Simulation summary

isolated neutral B–Ne diatomic system, positive sign corresponds to δ+ on Ne, lowest electronic state obtained by scalar-relativistic r²SCAN → μ(R = 0.6 Å) -3.28 D, μ(R = 0.7 Å) 3.99 D, μ(R = 0.8 Å) 4.53 D, μ(R = 0.9 Å) 4.65 D, μ(R = 1 Å) 4.56 D, μ(R = 1.1 Å) 4.38 D
gaseous Ta(NtBu)(NEt2), name: (tert-butylimido)(diethylamido)tantalum by ωB97M-V without VV10//ωB97X-D3(BJ) → permanent dipole moment 2.76 D
isolated neutral S–W diatomic system, positive sign corresponds to δ+ on W, lowest electronic state obtained by scalar-relativistic r²SCAN → μ(R = 0.6 Å) -2.53 D, μ(R = 0.7 Å) -0.33 D, μ(R = 0.8 Å) -0.97 D, μ(R = 0.9 Å) 0.25 D, μ(R = 1 Å) 0.96 D, μ(R = 1.1 Å) 0.96 D
isolated neutral Se–Br diatomic system, positive sign corresponds to δ+ on Br, lowest electronic state obtained by scalar-relativistic r²SCAN → μ(R = 0.3 Å) 0.49 D, μ(R = 0.35 Å) 0.48 D, μ(R = 0.4 Å) -0.48 D, μ(R = 0.45 Å) 0.42 D, μ(R = 0.5 Å) 0.44 D, μ(R = 0.6 Å) 0.74 D
gaseous TiMe2 by PBE0-D3(BJ) → permanent dipole moment 1.81 D, HOMO eigenvalue -5.02 eV, calculated HOMO/LUMO gap, ΔE$_{H}$-L 3.59 eV, ZPVE 174.7 kJ/mol, standard molar entropy at 298 K 329 J/(mol K), harmonic wavenumber of the most intense infrared absorption 529 cm-1
gaseous WO2(OiPr)2, name: diisopropoxodioxotungsten by ωB97M-V without VV10//ωB97X-D3(BJ) → permanent dipole moment 2.70 D
isolated neutral C–Sr diatomic system, positive sign corresponds to δ+ on Sr, lowest electronic state obtained by scalar-relativistic r²SCAN → μ(R = 0.9 Å) 3.05 D, μ(R = 1 Å) 4.11 D, μ(R = 1.1 Å) 5.03 D, μ(R = 1.2 Å) 5.68 D, μ(R = 1.3 Å) 6.07 D, μ(R = 1.4 Å) 6.37 D
gaseous HfHF3, name: trifluorohydridohafnium by ωB97M-V without VV10//ωB97X-D3(BJ) → permanent dipole moment 0.08 D
gaseous Si(CF3)F2, name: difluoro(trifluoromethyl)silicon by ωB97M-V without VV10//ωB97X-D3(BJ) → permanent dipole moment 1.54 D
isolated neutral Y–Hg diatomic system, positive sign corresponds to δ+ on Hg, lowest electronic state obtained by scalar-relativistic r²SCAN → μ(R = 1.4 Å) -2.70 D, μ(R = 1.5 Å) -3.11 D, μ(R = 1.6 Å) -3.35 D, μ(R = 1.8 Å) -3.23 D, μ(R = 2 Å) -2.76 D, μ(R = 2.2 Å) -2.34 D
gaseous Rh(hfac), name: (hexafluoroacetylacetonato)rhodium by ωB97M-V without VV10//ωB97X-D3(BJ) (remark: a ground state's spin is unsure) → permanent dipole moment 3.69 D
isolated neutral K–V diatomic system, positive sign corresponds to δ+ on V, lowest electronic state obtained by scalar-relativistic r²SCAN → μ(R = 1.1 Å) 0.90 D, μ(R = 1.2 Å) 0.67 D, μ(R = 1.3 Å) 0.18 D, μ(R = 1.4 Å) -0.45 D, μ(R = 1.5 Å) -1.16 D, μ(R = 1.6 Å) -1.93 D